Formula, Symmetry, System, Functional, Remark, Result
SiHF* dissociation to SiH* and F* on NiSi(010) with mixed Ni/Si termination (indexed with b < a < c), -, -, rev-vdW-DF2, not checked against measurements, "reaction energy relative to isolated adsorbed species, without coadsorbate interactions -0.18 eV"
amorphous indium gallium zinc oxide with an atomic ratio of In:Ga:Zn = 3:2:1, -, "H atom (neighbours Ga at 1.76 Å (which has 4 O), In at 1.84 Å (5 O); nearest O at 2.30 and 2.33 Å) at an O vacancy with one H 3.4 Å away (charge 0; as H on metal; the missing O was bonded to 2 In and 2 Ga; the metals nearest to the vacant site are Ga at 1.9 Å, In at 2.0 Å, Zn at 2.2 Å, Ga at 2.9 Å and Zn at 3.7 Å)", HSE06 on r2SCAN geometries, a learned potential made the glass; this form is never the stable one in HSE06, s-projected atomic spin population (PAW sphere) 0.006 electrons
hexagonal TaN, "P-62m, no. 189", "V_Ta–S complex, lowest-energy Ta site, S coordinated by 1 Ta and 3 N", RPBE on rescaled r2SCAN geometries, "not checked against measurements; the small cell strains the interstitial, raising its energy; includes the vacancy's move to another kind of site", "interstitial S–vacancy binding energy without zero-point correction (positive = attractive) 1.83 eV; zero-point-corrected vacancy binding energy E_bind of interstitial S (ZPE from r2SCAN, positive when binding is favorable) 1.87 eV"
amorphous indium-zinc oxide (5:1 In:Zn), -, "O atom (bonded to 3 In and 1 Zn; 3.64 Å from the defect) at an O vacancy with one H 3.7 Å away (charge -1; as H on metal; the missing O was bonded to 3 In; the metals nearest to the vacant site are In at 1.9 Å, In at 2.0 Å, In at 2.4 Å, In at 2.7 Å and Zn at 4.0 Å)", HSE06 on r2SCAN geometries, "such values missed their lab check; a learned potential made the glass; the structure isn't a minimum in HSE06; it may ionize in a larger cell; metals trap two of the electrons, and in HSE06 such forms are almost never as stable as charge +1", ¹⁷O quadrupole coupling C_Q (eQV_zz/h) -2.98 MHz
a Si vacancy near the interface of SiO2 on 4H-SiC(1-100), -, "3.8 Å into the 4H-SiC from interface 2, at a site bonded to 4 C", HISS, one site in one model; the defect moves or rebonds away from this site; the same calculation in HSE06 missed its lab check, +2/+1 CTL referenced to the 4H-SiC VBM 1.38 eV; +1/0 CTL referenced to the 4H-SiC VBM 2.19 eV; 0/-2 CTL referenced to the 4H-SiC VBM 2.65 eV
3C-SiC, "F-43m, no. 216", "substitutional Ir impurity at the Si site, 3C polytype, charge 0, spin 1/2, about Cs symmetry, nucleus: C with 4 Si at 1.88 to 1.89 Å, 4.77 Å from the atom with the most spin, mean of 2 alike, the 4th highest in isotropic coupling's size of 4 such", PBEsol on HSE06 geometries, probably depends on the cell's size, isotropic ¹³C hyperfine coupling constant 10.3 MHz; b(¹³C) (where A∥ = a + 2b) 0.49 MHz; spin density integrated over the atom's Voronoi cell 0.007 electrons
tetragonal Nb4N3, "I4/mmm, no. 139", interstitial Ta atom, RPBE on r2SCAN geometries, not checked against measurements; it pushes an atom of Nb off its site, heat of solution of Ta from bulk tantalum 7.39 eV
rock-salt TaC, Fm-3m, Ir on Ta's site, RPBE, not checked against measurements, "diagonal component of the isotropic elastic dipole tensor, P11 = P22 = P33 (positive for lattice expansion) -1.3 eV"